First-principles data

(20-1)-oriented Si2Se3S surface (Cm), terminated by Se over S, from the bulk band edges
functional: r2SCAN+rVV10
conduction band minimum below the vacuum level: 3.71 eV

(10-11)-oriented rhombohedral SbI3 surface (R-3), terminated by I over I and Sb, from the bulk band edges
functional: r2SCAN+rVV10
conduction band minimum below the vacuum level: 3.96 eV

TbCrTeO6 (P-31c), (0001) surface, ending in half a plane of Tb over 3 O, from the bulk band edges
functional: r2SCAN+U
remark: 4f levels left out
conduction band minimum below the vacuum level: 3.83 eV

(110)-oriented Ca3Ga2Si3O12 surface (Ia-3d), terminated by a half layer of O over Ga2O2, from the bulk band edges
functional: HSE06
conduction band minimum below the vacuum level: 2.41 eV

(001)-oriented Sr2ZnN2 surface (I4/mmm), terminated by Sr over N, from the bulk band edges
functional: r2SCAN
remark: The ionisation energy lies outside the usual range, so it may be wrong
conduction band minimum below the vacuum level: 0.52 eV

(110)-oriented Sc3WO7 surface (C2221), terminated by a half layer of O over 2 O and O, from the bulk band edges
functional: r2SCAN+U
conduction band minimum below the vacuum level: 4.30 eV

(021)-oriented C14H18O12S2Zn surface (P-1), terminated by H (out of C2HO3) over H (out of 3 H), O, 3 H, 2 H (out of 3 H), C2O3 (out of C2HO3) and C2HO, from the bulk band edges
functional: r2SCAN+rVV10
conduction band minimum below the vacuum level: 3.19 eV

Na2GeTeO6 (P-31c), (11-24) surface, ending in NaO over GeTeO4, from the bulk band edges
functional: r2SCAN
conduction band minimum below the vacuum level: 2.75 eV

(101)-oriented CuAlTeSe surface (I212121), terminated by Cu over Te, from the bulk band edges
functional: r2SCAN
conduction band minimum below the vacuum level: 3.82 eV

(110)-oriented AgAl(SO4)2 surface (C2/m), terminated by a half layer of O over S, a half layer of O and 2 O, from the bulk band edges
functional: HSE06
conduction band minimum below the vacuum level: 4.60 eV

(103)-oriented Ba2CaCu2HgO6 surface (P4/mmm), terminated by O over O and Ba, from the bulk band edges
functional: HSE06
conduction band minimum below the vacuum level: 3.36 eV

tetragonal PbTiO3 (P4mm), (100) surface, ending in PbO over TiO2, from the bulk band edges
functional: r2SCAN
conduction band minimum below the vacuum level: 2.49 eV

(001)-oriented Mg7NiO8 surface (P4/mmm), terminated by Mg2O2 over MgNiO2, from the bulk band edges
functional: r2SCAN+U
conduction band minimum below the vacuum level: 0.98 eV

(100)-oriented ZrP2S6 surface (P42/m), terminated by P over 2 S, from the bulk band edges
functional: r2SCAN
conduction band minimum below the vacuum level: 4.41 eV

(01-1)-oriented Sr2Sc2(B2O5)(BO3)2 surface (P-1), terminated by Sr over O, from the bulk band edges
functional: r2SCAN
conduction band minimum below the vacuum level: 0.52 eV

(101)-oriented Sr2MgRhO6 surface (I4/m), terminated by a half layer of Mg over O, from the bulk band edges
functional: r2SCAN
conduction band minimum below the vacuum level: 4.21 eV

(110)-oriented LiCaUF8 surface (I-4), terminated by F over Ca, from the bulk band edges
functional: r2SCAN+U
conduction band minimum below the vacuum level: 6.06 eV

(110)-oriented Mg2B24C surface (P-4n2), terminated by 2 B over 2 B and 2 B, from the bulk band edges
functional: r2SCAN
conduction band minimum below the vacuum level: 3.95 eV

(10-11)-oriented huntite-type YGa3(BO3)4 surface (R32), terminated by 2 O over Ga, from the bulk band edges
functional: r2SCAN
conduction band minimum below the vacuum level: 2.46 eV

(10-11)-oriented In3AlO6 surface (R-3), terminated by a half layer of In over O and InO2, from the bulk band edges
functional: HSE06
conduction band minimum below the vacuum level: 4.12 eV

Gd5Ru2O12 (C2/m), (100) surface, ending in 2 Gd over 2 O, from the bulk band edges
functional: r2SCAN
conduction band minimum below the vacuum level: 2.18 eV

(10-10)-oriented RbNiBr3 surface (P63/mmc), terminated by RbBr over 2 Br, from the bulk band edges
functional: r2SCAN+U+rVV10
conduction band minimum below the vacuum level: 3.21 eV

Mg3Hg2Se5 (I-4m2), (001) surface, ending in half a plane of Hg over Se and Hg, from the bulk band edges
functional: r2SCAN+rVV10
conduction band minimum below the vacuum level: 4.62 eV

CdZn3Se4 (P-4m2), (100) surface, ending in CdZnSe2 over Zn2Se2, from the bulk band edges
functional: HSE06
conduction band minimum below the vacuum level: 4.09 eV

(110)-oriented Bi2GeO5 surface (Cmc21), terminated by O over Bi and Ge, from the bulk band edges
functional: HSE06
conduction band minimum below the vacuum level: 2.63 eV

(10-1)-oriented CuMn(PO4)2 surface (P21/m), terminated by 2 O over O, from the bulk band edges
functional: HSE06
conduction band minimum below the vacuum level: 6.92 eV

open-framework Si (Si24) (Cmcm), (010) facet, terminated by Si over Si, from the bulk band edges
functional: r2SCAN
conduction band minimum below the vacuum level: 4.04 eV
experimental value: Si (cubic, Fd-3m): electron affinity 4.01 eV

Gd5Y11O24 (P1), (-311) surface, ending in 3 O over 3 O, 3 O, 3 O and Gd2Y4, from the bulk band edges
functional: HSE06
conduction band minimum below the vacuum level: 1.28 eV

(100)-oriented double perovskite Ba2ZnMoO6 surface, terminated by a half layer of Ba over O, from the bulk band edges
functional: HSE06
conduction band minimum below the vacuum level: 1.39 eV

TiSnO4 (I41md), (100) surface, ending in O over TiSnO2, from the bulk band edges
functional: HSE06
conduction band minimum below the vacuum level: 5.06 eV

(110)-oriented zinc-blende BeS surface, terminated by BeS over BeS, from the bulk band edges
functional: r2SCAN
conduction band minimum below the vacuum level: 3.12 eV

(111)-oriented SrCa2SnTe4 surface (P2/m), terminated by SrCa2SnTe4 over SrCa2SnTe4, from the bulk band edges
functional: HSE06
conduction band minimum below the vacuum level: 2.42 eV